Crystal, Space group, Case, Theory, Remark, Result, observed
SnPt2Si2, P6_3/mmc, "Sn-site Ga, 1 in 8", PBEsol, -, average DOS within approximately ±0.4 eV of the Fermi level 0.301 states/eV per atom, -
Co2ZrSi2, I4/mmm, -, HSE06, -, average DOS within approximately ±0.4 eV of the Fermi level 0.294 states/eV per atom, -
CrMo2Co5, Cmmm, -, PBEsol+SOC, -, average DOS within approximately ±0.4 eV of the Fermi level 1.136 states/eV per atom; max. atomic spin moment ms 0.567 Bohr magnetons; maximum on-site orbital magnetic moment (absolute value) 0.034 Bohr magnetons, -
Pd3S, Cmcm, -, OFR2, "doubtful: the average over energy may be far from the value at the Fermi level itself, and can even change the other way", average DOS within approximately ±0.4 eV of the Fermi level 0.557 states/eV per atom, -
orthorhombic La2CoO4, Cmce, -, BEEF-vdW, -, average DOS within approximately ±0.4 eV of the Fermi level 0.353 states/eV per atom; spin polarisation in the vicinity of the Fermi level -57.97 %; max. atomic spin moment ms 1.627 Bohr magnetons, ordered moment = 2.9 μB (for Co)
Zr6Hf3N, Cmc2_1, "N-site F, 1 in 4", TM, -, average DOS within approximately ±0.4 eV of the Fermi level 0.823 states/eV per atom, -
Al3PtCa2, P6_3/mmc, -, LDA, -, average DOS within approximately ±0.4 eV of the Fermi level 0.376 states/eV per atom, -
SrBa3As, R-3m, "Ba-site K, 1 in 21", HSE06, -, average DOS within approximately ±0.4 eV of the Fermi level 0.869 states/eV per atom, -
Sn2Si4C3Ge3, P1, -, optB88-vdW, -, average DOS within approximately ±0.4 eV of the Fermi level 0.194 states/eV per atom, -
Zr3Hf3C4N2, P-3m1, -, vdW-DF3-opt2, -, average DOS within approximately ±0.4 eV of the Fermi level 0.194 states/eV per atom, -
ZrSiP2, P1, "P-site Te (next to 1 Si), 1 in 14", optB88-vdW, -, average DOS within approximately ±0.4 eV of the Fermi level 0.228 states/eV per atom, -
InCuAg2, C2/m, -, r²SCAN+D3(BJ)-ATM, -, average DOS within approximately ±0.4 eV of the Fermi level 0.286 states/eV per atom, -